Simulation summary

Within HSE06, neodymium orthoferrite (NdFeO3) (carriers: holes) (remark: without spin-orbit coupling) is found to have a minimum effective mass of holes over all directions at the HSE06 level of 1.17 m0, a largest eigenvalue of the HSE06 hole effective mass tensor of 1.87 m0, an assured hole density-of-states effective mass (HSE06) of 1.81 m0, a valence band complexity factor Nv*K* from HSE06 of 1.5, an assured Nv*K* for holes (HSE06) of 1.5 and a smallest HSE06 direct gap between the top two valence bands near the band edge of 0.00 eV.